Within r²SCAN+rVV10 with HSE06 band edges, β-Ba2TiO4(001) covered by cubic CaTe(100) is found to have a valence offset (film less substrate) of 2.86 eV and a conduction offset (film less substrate) of -0.88 eV.